Computed values

crystal, case, functional, widest Cl–Nb–Cl angle [degrees]
gaseous NbCl5(AsH3), name: (arsine)pentachloroniobium, ωB97X-D3(BJ), 161